DFT results

1. Ir(111) surface with a 1/4 ML (2×2) oxygen overlayer in fcc hollow sites, N atom (bonded to 2 C and Zr; N-C 1.37 to 1.45 Å, N-Zr 2.15 Å; one of 2 alike) of intact adsorbed ZrCp(NMe2)3, θ = 0.98 nm⁻²: PBEsol ΔSCF on r2SCAN+rVV10 geometries (remark: not checked against measurements) core-level N 1s binding-energy shift (relative to N bonded to 2 C and Zr in gaseous ZrCp(NMe2)3, after adding the adsorbate-free surface's work function) 0.20 eV
2. a 5-atom Mo cluster on bare Si(100), with buckled dimers (p(2×2)): r2SCAN+rVV10 (remark: this method missed its lab check; reactions weren't searched for, so a lower one may exist) energy of a form that breaks surface bonds, relative to the lowest intact form -0.96 eV
3. m-hafnia, fluorine-hydrogen pair (F_O–H_i), on O bonded to 4 Hf at 2.20 Å on average, magnetization 1 μB per cell at charge -1 and 0 μB per cell at charge -2, not the lowest-energy form at charge -1: HISS (remark: it has rearranged away from the named sites; one charge is never the lowest (negative U); the host also self-traps holes; such values missed their lab check) emission width at 0 K (hole capture at charge -2) 0.50 eV
4. zinc-blende AlAs (F-43m), O on As's site, in its lowest form at each charge: HSE06 (remark: not checked against measurements) change in formation energy at a hydrostatic volume change of +1.5% (charge 0) 153 meV
5. theta-aluminum oxide, missing aluminum atom (VAl), charge -2, spin 1/2, on the Al site with 4 O at a mean 1.77 Å, about Cs symmetry, nucleus: Al with 6 O at 1.84 to 1.96 Å, part of the defect, 3.55 Å from the atom with the most spin: HSE06 (remark: the isotropic part lacks core polarization) isotropic ²⁷Al hyperfine coupling a -0.36 MHz, axial ²⁷Al hyperfine coupling b (A∥ = a + 2b) 0.44 MHz
6. a shorted capacitor of wurtzite Al0.67Sc0.33N (0001) between Al(111) electrodes, 12 cation planes thick, ordered alloy with zigzag chains of the rarer cation, fcc Al strained to fit the film, abrupt single-domain model: RPBE on r2SCAN+rVV10 geometries (remark: the same calculation in HSE06 missed its lab check; an electrode reconstructed) electron barrier (interface that the polarization points away from) 0.80 eV, electron barrier (interface that the polarization points toward) 0.98 eV, hole barrier (interface that the polarization points away from) 2.19 eV, hole barrier (interface that the polarization points toward) 2.00 eV
7. an O vacancy holding two H in amorphous InGaZnO4 (cooled at 270 K/ps), mean over sites: HISS (remark: a learned potential made the glass; not checked against measurements) lowest single-hop barrier (charge 0, H moves among the metals) 0.98 eV, lowest single-hop barrier (charge 0, from two H on metals to one H on metal and a hydroxyl) 1.59 eV
8. dehydrated amorphous SiO2 with strained, exposed Si sites and 1.4 free OH/nm², C atom (bonded to 2 N, and to Si of the surface) of intact adsorbed 1,3-dimethylimidazol-2-ylidene, θ = 0.69 nm⁻²: r2SCAN on r2SCAN+rVV10 geometries (remark: one small patch, and a learned potential made the glass; the surface is metastable, as it has a lower form) Bader charge of C (ground state) 0.61 e, Bader charge of C (with the core hole, counting its charge) -0.24 e, adsorbate's gain of Bader electrons with the core hole (which overstates the charge transfer) 0.16
9. Si at the Σ17(410)[001] STGB in fcc Cu, most compressed Cu substitutional site, solute coverage 1/0.79 nm⁻²: r2SCAN (remark: this method missed its lab check) segregation energy from a substitutional site in bulk Cu (negative if bound) -0.32 eV
10. yttrium–xenon neutral-atom pair in isolation, lowest-energy electronic state found: scalar-relativistic r2SCAN energy of the next electron configuration found above the lowest (1.4 Å apart) 0.61 eV, energy of the next electron configuration found above the lowest (1.5 Å apart) 0.39 eV, energy of the next electron configuration found above the lowest (1.6 Å apart) 0.13 eV, energy of the next electron configuration found above the lowest (1.8 Å apart) 0.44 eV, energy of the next electron configuration found above the lowest (2 Å apart) 0.10 eV, energy of the next electron configuration found above the lowest (2.2 Å apart) 0.05 eV
11. Ge (Fd-3m) with Sb on 3.12% of the Ge sites (1.4×10²¹ cm⁻³), periodic array of neutral dopants, at the undoped r2SCAN lattice, no spin-orbit coupling, conduction band edge taken at L: r2SCAN (remark: not checked against measurements; the sampled k-points may miss some valleys) Fermi level above the conduction band edge (undoped host with as many electrons in jellium) 0.523 eV
12. CH3O adsorbed on Co/Si-terminated CoSi(100): RPBE//rev-vdW-DF2 (remark: the same calculation in rev-vdW-DF2 missed its lab check) formation energy (against CH4(g), H2O(g) and H2(g)) 0.79 eV